Computed values

Rb4AgF5 (space group I4)
functional: r²SCAN
number of electrons in occupied 4p states per Rb atom: 6.0
centroid of the occupied Rb 4p PDOS (E_VBM = 0): -9.14 eV
number of electrons in occupied 4d states per Ag atom: 10
centroid of the occupied Ag 4d PDOS (E_VBM = 0): -0.94 eV
number of electrons in occupied 2p states per F atom: 5.8
centroid of the occupied F 2p PDOS (E_VBM = 0): -2.41 eV

Mg₃₀NiMnO₃₂ (space group P4/mmm, No. 123)
functional: r2SCAN+U
number of electrons in occupied 3d states per Ni atom: 8.2
centroid of the occupied Ni 3d PDOS (E_VBM = 0): -3.88 eV
number of electrons in occupied 3d states per Mn atom: 5.2
centroid of the occupied Mn 3d PDOS (E_VBM = 0): -2.47 eV
number of electrons in occupied 2p states per O atom: 5.5
centroid of the occupied O 2p PDOS (E_VBM = 0): -3.70 eV

CsH₃PO₃F (space group P2₁/c, No. 14)
functional: r2SCAN+rVV10
number of electrons in occupied 5p states per Cs atom: 6.0
centroid of the occupied Cs 5p PDOS (E_VBM = 0): -5.05 eV
number of electrons in occupied 1s states per H atom: 0.6
centroid of the occupied H 1s PDOS (E_VBM = 0): -4.74 eV
number of electrons in occupied 3p states per P atom: 1.5
centroid of the occupied P 3p PDOS (E_VBM = 0): -4.86 eV

C₁₀H₂₂Cl₄Se₂Sn (space group C2/c, No. 15)
functional: r2SCAN+rVV10
number of electrons in occupied 4p states per Se atom: 3.9
number of electrons in occupied 3p states per Cl atom: 5.5
centroid of the occupied Cl 3p PDOS (E_VBM = 0): -1.35 eV

C₁₅H₁₇AgN₂O₂S (space group P1̄, No. 2)
functional: r2SCAN+rVV10
number of electrons in occupied 4d states per Ag atom: 9.8
centroid of the occupied Ag 4d PDOS (E_VBM = 0): -2.31 eV
number of electrons in occupied 2p states per C atom: 2.9
centroid of the occupied C 2p PDOS (E_VBM = 0): -4.84 eV
number of electrons in occupied 2p states per O atom: 4.8
centroid of the occupied O 2p PDOS (E_VBM = 0): -3.60 eV

C₁₂H₂₀F₂GeN₂O₂ (space group C2/c, No. 15)
functional: r2SCAN+rVV10
number of electrons in occupied 2p states per N atom: 3.2
centroid of the occupied N 2p PDOS (E_VBM = 0): -4.45 eV
number of electrons in occupied 1s states per H atom: 0.7
centroid of the occupied H 1s PDOS (E_VBM = 0): -4.53 eV
number of electrons in occupied 4s states per Ge atom: 0.9
centroid of the occupied Ge 4s PDOS (E_VBM = 0): -7.31 eV

MoNiPd (space group Imm2, No. 44)
functional: r²SCAN
number of electrons in occupied 4d states per Mo atom: 5.2
Mo 4d-band center vs. E_F (occupied states): -2.94 eV
number of electrons in occupied 3d states per Ni atom: 8.8
Ni 3d-band center vs. E_F (occupied states): -1.96 eV
number of electrons in occupied 4d states per Pd atom: 9.1
Pd 4d-band center vs. E_F (occupied states): -4.05 eV

SrNiO₃ (space group P6₃mc, No. 186)
functional: r2SCAN+U
number of electrons in occupied 3d states per Ni atom: 8.0
centroid of the occupied Ni 3d PDOS (E_VBM = 0): -3.78 eV
number of electrons in occupied 2p states per O atom: 5.0
centroid of the occupied O 2p PDOS (E_VBM = 0): -2.42 eV

Ba₂Ag₃Zn₄Al (space group P4̄m2, No. 115)
functional: r²SCAN
number of electrons in occupied 5p states per Ba atom: 6.0
Ba 5p-band center vs. E_F (occupied states): -13.79 eV
number of electrons in occupied 4d states per Ag atom: 9.9
Ag 4d-band center vs. E_F (occupied states): -5.14 eV
number of electrons in occupied 3d states per Zn atom: 10
Zn 3d-band center vs. E_F (occupied states): -7.48 eV

Y₁₂MgFe₆ (space group Im3̄, No. 204)
functional: r²SCAN
number of electrons in occupied 4d states per Y atom: 2.1
Y 4d-band center vs. E_F (occupied states): -1.33 eV
number of electrons in occupied 3d states per Fe atom: 6.8
Fe 3d-band center vs. E_F (occupied states): -2.20 eV

AgMgIn₄Se₈ (space group R3m, No. 160)
functional: r2SCAN+rVV10
number of electrons in occupied 4d states per Ag atom: 9.7
Ag 4d-band center vs. E_F (occupied states): -3.52 eV
number of electrons in occupied 5s states per In atom: 1.0
In 5s-band center vs. E_F (occupied states): -5.90 eV
number of electrons in occupied 5p states per In atom: 1.6
number of electrons in occupied 4p states per Se atom: 4.7

La₂GeSi₂ (space group C2/m, No. 12)
functional: r²SCAN
number of electrons in occupied 5d states per La atom: 2.2
La 5d-band center vs. E_F (occupied states): -2.17 eV
number of electrons in occupied 4f states per La atom: 0.2
La 4f-band center vs. E_F (occupied states): -1.56 eV
number of electrons in occupied 4s states per Ge atom: 1.3
Ge 4s-band center vs. E_F (occupied states): -8.87 eV

hexagonal close-packed Pt
functional: r²SCAN
number of electrons in occupied 5d states per Pt atom: 8.9
Pt 5d-band center vs. E_F (occupied states): -3.33 eV

CaLaGaAl (space group F4̄3m, No. 216)
functional: r²SCAN
number of electrons in occupied 4p states per Ga atom: 2.3
Ga 4p-band center vs. E_F (occupied states): -1.56 eV
number of electrons in occupied 3p states per Al atom: 2.2
Al 3p-band center vs. E_F (occupied states): -1.46 eV

Zr₃MnB₇ (space group Cmcm, No. 63)
functional: r²SCAN
number of electrons in occupied 4d states per Zr atom: 3.0
Zr 4d-band center vs. E_F (occupied states): -3.40 eV
number of electrons in occupied 3d states per Mn atom: 5.7
Mn 3d-band center vs. E_F (occupied states): -2.86 eV
number of electrons in occupied 2p states per B atom: 2.5
B 2p-band center vs. E_F (occupied states): -4.88 eV

TiCrB₂ (space group Amm2, No. 38)
functional: r²SCAN
number of electrons in occupied 3d states per Ti atom: 2.9
Ti 3d-band center vs. E_F (occupied states): -2.63 eV
number of electrons in occupied 3d states per Cr atom: 5.2
Cr 3d-band center vs. E_F (occupied states): -2.27 eV
number of electrons in occupied 2p states per B atom: 2.6
B 2p-band center vs. E_F (occupied states): -4.46 eV

IrPtGa₂ (space group P4/mmm, No. 123)
functional: r²SCAN
number of electrons in occupied 4p states per Ga atom: 2.2
Ga 4p-band center vs. E_F (occupied states): -5.35 eV

NbPd₆Au₅ (space group Cmmm, No. 65)
functional: r²SCAN
number of electrons in occupied 4d states per Nb atom: 3.9
Nb 4d-band center vs. E_F (occupied states): -3.44 eV
number of electrons in occupied 4d states per Pd atom: 9.3
Pd 4d-band center vs. E_F (occupied states): -2.76 eV
number of electrons in occupied 5d states per Au atom: 9.7
Au 5d-band center vs. E_F (occupied states): -4.37 eV

Ce₃CI₅ (space group P1̄, No. 2)
functional: r2SCAN+U
number of electrons in occupied 5d states per Ce atom: 2.0
number of electrons in occupied 4f states per Ce atom: 1.2
centroid of the occupied Ce 4f PDOS (E_VBM = 0): -1.42 eV
number of electrons in occupied 2p states per C atom: 3.0
number of electrons in occupied 5p states per I atom: 5.2
centroid of the occupied I 5p PDOS (E_VBM = 0): -4.03 eV

Nb₃V₈Pt (space group R3m, No. 160)
functional: r²SCAN
number of electrons in occupied 4d states per Nb atom: 4.3
Nb 4d-band center vs. E_F (occupied states): -1.82 eV
number of electrons in occupied 3d states per V atom: 4.0
V 3d-band center vs. E_F (occupied states): -1.53 eV
number of electrons in occupied 5d states per Pt atom: 8.8
Pt 5d-band center vs. E_F (occupied states): -4.04 eV

AmTaO₂N (space group Ama2, No. 40)
functional: r²SCAN
number of electrons in occupied 6d states per Am atom: 1.0
Am 6d-band center vs. E_F (occupied states): -5.38 eV
number of electrons in occupied 5f states per Am atom: 6.7
Am 5f-band center vs. E_F (occupied states): -0.35 eV
number of electrons in occupied 5d states per Ta atom: 2.6
Ta 5d-band center vs. E_F (occupied states): -5.87 eV

Nb5Ga (space group Cmmm)
functional: r²SCAN
number of electrons in occupied 4d states per Nb atom: 4.2
Nb 4d-band center vs. E_F (occupied states): -1.80 eV
number of electrons in occupied 4s states per Ga atom: 1.0
Ga 4s-band center vs. E_F (occupied states): -7.01 eV
number of electrons in occupied 4p states per Ga atom: 2.3
Ga 4p-band center vs. E_F (occupied states): -2.65 eV

Sc₂Nb₄Sn₃C₃ (space group C2/c, No. 15)
functional: r²SCAN
number of electrons in occupied 3d states per Sc atom: 1.9
Sc 3d-band center vs. E_F (occupied states): -2.69 eV
number of electrons in occupied 4d states per Nb atom: 4.1
Nb 4d-band center vs. E_F (occupied states): -3.15 eV
number of electrons in occupied 5s states per Sn atom: 1.4
Sn 5s-band center vs. E_F (occupied states): -7.82 eV

La₃SnO₆ (space group Cmc2₁, No. 36)
functional: r²SCAN
number of electrons in occupied 5p states per Sn atom: 1.1
Sn 5p-band center vs. E_F (occupied states): -5.41 eV
number of electrons in occupied 2p states per O atom: 4.8
O 2p-band center vs. E_F (occupied states): -4.23 eV